First-principles data

We ran DFT (r2SCAN) on Pd2Cu2Au in C2/m and found that its reflectivity at 450 nm is 54 %, its reflectivity at 550 nm is 59 %, its reflectivity at 633 nm is 63 % and its reflectivity at 650 nm is 64 %. We ran DFT (r2SCAN) on Mg2RuZn in Imm2 and found that its reflectivity at 450 nm is 43 %, its reflectivity at 550 nm is 42 %, its reflectivity at 633 nm is 47 % and its reflectivity at 650 nm is 48 %. When Ni2Ir in Immm is calculated with DFT (r2SCAN), the reflectivity at 450 nm is 68 %, the reflectivity at 550 nm is 67 %, the reflectivity at 633 nm is 70 % and the reflectivity at 650 nm is 71 %. When RhPt3Ga in Cmcm is calculated with DFT (r2SCAN), the reflectivity at 450 nm is 61 %, the reflectivity at 550 nm is 66 %, the reflectivity at 633 nm is 67 % and the reflectivity at 650 nm is 67 %.